Ba2Cu5Al5 (Amm2) was studied in DFT-r2SCAN, where its electrons per atom (filled shells, Ba 5p) equals 6.0, its band centre from the Fermi level (filled shells, Ba 5p) equals -13.69 eV, its electrons per atom (filled shells, Cu 3d) equals 9.8, its band centre from the Fermi level (filled shells, Cu 3d) equals -3.27 eV, its electrons per atom (filled shells, Al 3p) equals 2.8 and its band centre from the Fermi level (filled shells, Al 3p) equals -3.06 eV.